DFT results

## Th3GeO4 [P4/mmm]
r2SCAN meta-GGA results
theoretical density: 9.83 g/cc
cohesive energy per atom: 7.44 eV atom⁻¹
density of states at the Fermi level: 0.046 per eV per atom

## cubic Ar(100) on a cubic MnS(100) substrate
r²SCAN+rVV10 with HSE06 band edges results
VBM of Ar relative to MnS: -5.90 eV
CBM of Ar relative to MnS: 1.69 eV

## Fe6Be2N [Fm-3m]
r2SCAN meta-GGA results
magnetization M: 0.00 μB/atom

## orthorhombic Co2Si(001)/cubic MgS(100) junction
r²SCAN+rVV10 results
remark: this method failed a lab check: work of separation
ideal work of separation: 1.05 J m-2

## tetragonal K2PdCl4(111) on a tetragonal K2PtCl4(111) substrate
r²SCAN+rVV10 with HSE06 band edges results
VBM of K2PdCl4 relative to K2PtCl4: -0.792 eV
CBM of K2PdCl4 relative to K2PtCl4: -0.815 eV

## Sn0.125Ge0.875/Si0.1875Ge0.71875Sn0.09375 interface, coherently strained to (001)-oriented Sn0.125Ge0.875
HSE06+SOC results
CBM of Si0.1875Ge0.71875Sn0.09375 relative to Sn0.125Ge0.875: 0.256 eV
VBM of Sn0.125Ge0.875 relative to Si0.1875Ge0.71875Sn0.09375: 0.104 eV
calculated band gap E_g of Sn0.125Ge0.875: 0.268 eV
calculated band gap E_g of Si0.1875Ge0.71875Sn0.09375: 0.629 eV

## cubic Sr3SnO(111)/L10 MnPt(110) junction
r²SCAN+rVV10 results
ideal work of separation: 2.39 J m-2
shortest film–substrate distance: 2.70 Å
Φ(Sr3SnO) − Φ(MnPt): -1.58 eV

## C15 YRh2(100)/cubic MgS(100)
r²SCAN+rVV10 with HSE06 band edges results
remark: this method failed a lab check: a barrier's change between two metals on one substrate
n-SBH: 0.715 eV
p-SBH: 3.12 eV

## InAs0.875Sb0.125/In0.5625Al0.4375As on GaSb(001)
HSE06+SOC results
CBM of In0.5625Al0.4375As relative to InAs0.875Sb0.125: 0.527 eV
VBM of InAs0.875Sb0.125 relative to In0.5625Al0.4375As: 0.225 eV
calculated band gap E_g of InAs0.875Sb0.125: 0.135 eV
calculated band gap E_g of In0.5625Al0.4375As: 0.887 eV

## trigonal Pr2O2Se(01-11) on an orthorhombic CaBr2(110) substrate
r²SCAN+rVV10 with HSE06 band edges results
remark: 4f levels left out
VBM of Pr2O2Se relative to CaBr2: 1.77 eV
CBM of Pr2O2Se relative to CaBr2: -1.12 eV

## CdTe(001) with a Mg overlayer
r²SCAN with HSE06 band edges results
remark: this method failed a lab check: a barrier's change between two contacts on one III–V crystal; this method failed a lab check: a barrier's change between two nitrides or other such compounds on Si or Ge
n-SBH: -0.244 eV
p-SBH: 1.49 eV
experimental value: Mg on CdTe: Schottky barrier for electrons = 0.4 eV (low-resistivity n-type)

## KLaO2 [P6_3/mmc]
r2SCAN meta-GGA results
theoretical density: 4.67 g/cc
decomposition energy ΔE_d (compound minus competing phases): 9 meV per atom
cohesive energy per atom: 5.47 eV atom⁻¹
experimental value: KLaO2 (α-NaFeO2 type, R-3m): density = 4.68 g/cm³ (powder, directly measured, not X-ray density)

## cubic YPd3(100)/tetragonal SnO(001)
r²SCAN+rVV10 with HSE06 band edges results
remark: this method failed a lab check: a barrier's change between two metals on one substrate
n-SBH: 0.0157 eV
p-SBH: 0.227 eV

## ErCo2B2 (001) [I4/mmm], spin polarisation off
r2SCAN meta-GGA results
specific surface energy: 2.11 J m-2

## Pd3Ta on top of a-HfO2
r²SCAN with HSE06 band edges results
remark: a learned potential made the glass; doubtful
p-SBH: 3.44 eV

## Fm-3m BaS(100) on Fm-3m PbSe(100), fit 2
r²SCAN+rVV10 results
ideal work of separation: 0.442 J m-2
shortest film–substrate distance: 2.86 Å
dipole-induced potential shift at the interface: -0.928 eV

## Cmcm Pd3S(110) on I4mm BaSrTi2O6(100) [perovskite (110)]
r²SCAN+rVV10 with HSE06 band edges results
remark: this method failed a lab check: a barrier's change between two metals on one substrate
n-SBH: 0.281 eV
p-SBH: 3.02 eV

## β-PbF2(111) on a SiO2(100) [P4_32_12] substrate
r²SCAN+rVV10 with HSE06 band edges results
VBM of PbF2 relative to SiO2: 1.28 eV
CBM of PbF2 relative to SiO2: -0.885 eV

## TiNBr/WSeS vdW heterojunction
r²SCAN+rVV10 with HSE06 band edges results
remark: this method failed a lab check: barrier for holes
VBM of WSeS relative to TiNBr: 1.04 eV

## InAs/In0.625Ga0.375As0.875Sb0.125 on In0.75Al0.25As(001)
HSE06+SOC results
CBM of In0.625Ga0.375As0.875Sb0.125 relative to InAs: 0.0791 eV
VBM of InAs relative to In0.625Ga0.375As0.875Sb0.125: -0.0737 eV
calculated band gap E_g of InAs: 0.316 eV
calculated band gap E_g of In0.625Ga0.375As0.875Sb0.125: 0.321 eV

## hexagonal MoTe2(0001) on a hexagonal BN(0001) substrate
r²SCAN+rVV10 with HSE06 band edges results
VBM of MoTe2 relative to BN: 1.86 eV
CBM of MoTe2 relative to BN: -2.45 eV

## Si0.375Ge0.625/Si0.71875Ge0.28125 on Si0.75Ge0.25(001)
HSE06+SOC results
CBM of Si0.71875Ge0.28125 relative to Si0.375Ge0.625: -0.156 eV
VBM of Si0.375Ge0.625 relative to Si0.71875Ge0.28125: 0.358 eV
calculated band gap E_g of Si0.375Ge0.625: 0.814 eV
calculated band gap E_g of Si0.71875Ge0.28125: 1.02 eV

## cubic V3Sn(111)/hexagonal BeO(10-10)
r²SCAN+rVV10 with HSE06 band edges results
remark: this method failed a lab check: a barrier's change between two metals on one substrate
n-SBH: 4.41 eV
p-SBH: 5.19 eV

## Fm-3m Pt(111) on P-3m1 La2O2S(01-11)
r²SCAN+rVV10 with HSE06 band edges results
remark: this method failed a lab check: a barrier's change between two metals on one substrate
n-SBH: 2.22 eV
p-SBH: 1.86 eV